First-principles data

When a neutral Hf$_{Ge}$ center (site 1 of 2) in tetragonal ordered Hf$_{0.5}$Zr$_{0.5}$GeO$_4$ (space group I$\bar{4}$, no. 82) (relative to the pure elements, supercell of 24 atoms) is calculated with PBE (remark: doubtful), the energy of formation is -5.10 eV. We ran LDA on a neutral Li$_{i}$ center in rhombohedral Sb$_2$Te$_3$ (space group R$\bar{3}$m, no. 166) (Sb-rich environment, 35 atoms per supercell) (remark: doubtful: it includes the strain energy of another functional's geometry) and found that its energy of formation is -0.89 eV. When a neutral Sn$_{Ge}$ center (next to 4 Si) in trigonal CGe$_2$Si$_2$Sn (space group P3m1, no. 156) (relative to the pure elements, supercell of 24 atoms) is calculated with LDA (remark: doubtful: it includes the strain energy of another functional's geometry), the energy of formation is 0.70 eV. We ran r²SCAN on a neutral V$_{Sb}$ center in pyrargyrite Ag$_3$S$_3$Sb (relative to the pure elements, supercell of 28 atoms) (remark: doubtful: it includes the strain energy of another functional's geometry) and found that its energy of formation is 3.49 eV. We ran PBEsol on a neutral Te$_{S}$ center in tetragonal ordered PbS$_{0.8}$Te$_{0.2}$ (space group I4/m, no. 87) (relative to the pure elements, supercell of 30 atoms) and found that its energy of formation is 0.53 eV. We ran MACE-MPA-0 (machine-learned potential) on a neutral V$_{Sc}$ center (site 2 of 2) in tetragonal ordered Sc$_{0.75}$In$_{0.25}$N (space group I4/mmm, no. 139) (relative to the pure elements, supercell of 32 atoms) and found that its energy of formation is 7.93 eV. When a neutral Se-on-Te antisite (site 1 of 6) in Te11Se (space group P1) (36-atom cell, Te-rich) is calculated with r²SCAN (remark: doubtful: it includes the strain energy of another functional's geometry), the energy of formation is -0.64 eV. When a neutral Nb$_{Ru}$ center in L21 AlNbRu$_2$ (relative to the pure elements, supercell of 32 atoms) is calculated with r²SCAN, the energy of formation is 2.61 eV. When a neutral V$_{Al}$ center in orthorhombic ordered Sc$_{0.75}$Al$_{0.25}$N (space group Cmmm, no. 65) (relative to the pure elements, supercell of 32 atoms) is calculated with SevenNet-0 (machine-learned potential), the energy of formation is 6.25 eV. When a neutral Li$_{i}$ center in wurtzite SeZn (Se-rich environment, 36 atoms per supercell) is calculated with PBE+D3 (remark: doubtful: it includes the strain energy of another functional's geometry), the energy of formation is 0.19 eV. We ran PBE on a neutral Ti vacancy (site 1 of 2) in HfTi3Si8 (space group C222) (24-atom cell, from the pure elements) (remark: doubtful: it includes the strain energy of another functional's geometry) and found that its energy of formation is 3.76 eV. We ran r²SCAN on a neutral V$_{Si}$ center (site 3 of 4) in trigonal ordered Ge$_{0.5}$Si$_2$Sn$_{0.5}$C$_2$ (space group P3m1, no. 156) (relative to the pure elements, supercell of 30 atoms) and found that its energy of formation is 4.05 eV. When a neutral V$_{Te}$ center in rhombohedral ordered MnTe$_{0.5}$Se$_{0.5}$ (space group R$\bar{3}$m, no. 166) (relative to the pure elements, supercell of 28 atoms) is calculated with PBEsol, the energy of formation is 2.28 eV. We ran LAK on a neutral Ge vacancy in SnGeSi6 (space group P-42m) (32-atom cell, from the pure elements) (remark: doubtful: it includes the strain energy of another functional's geometry) and found that its energy of formation is 2.92 eV. We ran LDA on a neutral Ti$_{Co}$ center in cubic Co$_4$CrTi (space group F$\bar{4}$3m, no. 216) (relative to the pure elements, supercell of 24 atoms) (remark: doubtful: it includes the strain energy of another functional's geometry) and found that its energy of formation is -0.79 eV. We ran MACE-MPA-0 (machine-learned potential) on a neutral In vacancy in Ni3InBi (space group P-6m2) (30-atom cell, from the pure elements) and found that its energy of formation is 2.50 eV. When a neutral V$_{C}$ center (site 2 of 3) in orthorhombic ordered Si$_{1.5}$Ge$_{0.5}$C (space group Pmm2, no. 25) (relative to the pure elements, supercell of 24 atoms) is calculated with MACE-MPA-0 (machine-learned potential), the energy of formation is 1.57 eV. We ran PET-MAD-S 1.6 (machine-learned potential) on a neutral V$_{Pd}$ center in cubic AlLi$_2$Pd (space group F$\bar{4}$3m, no. 216) (relative to the pure elements, supercell of 32 atoms) and found that its energy of formation is 2.36 eV. When a neutral Se-on-Cd antisite in Cd2SSe (space group P-4m2) (32-atom cell, from the pure elements) is calculated with r²SCAN+rVV10, the energy of formation is 3.19 eV. We ran PBE+D3(BJ) on a neutral Al$_{As}$ center (site 4 of 4) in rhombohedral AlAs$_6$Ga$_5$ (space group R3, no. 146) (relative to the pure elements, supercell of 24 atoms) (remark: doubtful: it includes the strain energy of another functional's geometry) and found that its energy of formation is 2.68 eV. When a neutral As$_{W}$ center in monoclinic As$_4$TaW (space group Cm, no. 8) (relative to the pure elements, supercell of 36 atoms) is calculated with r²SCAN (remark: doubtful: it includes the strain energy of another functional's geometry), the energy of formation is 1.77 eV. When the neutral Cu vacancy in WMoCuAl5 (space group P4/mmm) (32-atom host supercell, chemical potentials taken from the elemental phases) is calculated with r²SCAN (remark: doubtful: it includes the strain energy of another functional's geometry), the energy of formation is 1.54 eV. When a neutral Si vacancy (site 6 of 7) in VW4Ge3Si7 (space group Cm) (30-atom cell, from the pure elements) is calculated with PET-MAD-S 1.6 (machine-learned potential), the energy of formation is 1.99 eV. We ran MACE-MPA-0 (machine-learned potential) on a neutral Mg-on-Zn antisite in Mg3Zn2O5 (space group R-3m) (40-atom cell, from the pure elements) and found that its energy of formation is -2.86 eV. When a neutral F$_{i}$ center in monoclinic N$_3$Sc$_2$Y (space group P2/m, no. 10) (relative to the pure elements, supercell of 24 atoms) is calculated with PW91 (remark: doubtful: it includes the strain energy of another functional's geometry), the energy of formation is -1.19 eV. When a neutral C$_{i}$ center in Cu3Au-type Ni$_3$Pt (Pt-rich environment, 32 atoms per supercell) is calculated with r²SCAN (remark: doubtful: it includes the strain energy of another functional's geometry), the energy of formation is 0.71 eV. When a neutral Sn vacancy in Si3Ge2Sn (space group P3m1) (24-atom cell, from the pure elements) is calculated with r²SCAN (remark: doubtful: it includes the strain energy of another functional's geometry), the energy of formation is 2.08 eV. We ran PBE on a neutral V$_{P}$ center (next to 6 Os and 3 Ti) in trigonal OsPTi (space group P31m, no. 157) (relative to the pure elements, supercell of 27 atoms) (remark: doubtful: it includes the strain energy of another functional's geometry) and found that its energy of formation is 1.12 eV. When a neutral N$_{i}$ center in trigonal AlGa$_2$N$_3$ (space group P3m1, no. 156) (relative to the pure elements, supercell of 36 atoms) is calculated with MACE-MPA-0+D3(BJ) (machine-learned potential), the energy of formation is 3.42 eV. We ran PBE on a neutral V$_{Ni}$ center (next to 1 Co, 4 Fe and 7 Pt) in monoclinic CoFe$_3$Ni$_3$Pt$_5$ (space group P2/m, no. 10) (relative to the pure elements, supercell of 24 atoms) and found that its energy of formation is 1.51 eV. When a neutral O interstitial in MgCdZnO3 (space group P21/m) (24-atom cell, from the pure elements) is calculated with r²SCAN, the energy of formation is 1.91 eV. When a neutral Sb$_{Se}$ center in rhombohedral Sb$_2$Se$_2$Te (space group R$\bar{3}$m, no. 166) (relative to the pure elements, supercell of 35 atoms) is calculated with PET-MAD-S 1.6+D3(BJ) (machine-learned potential), the energy of formation is 0.65 eV.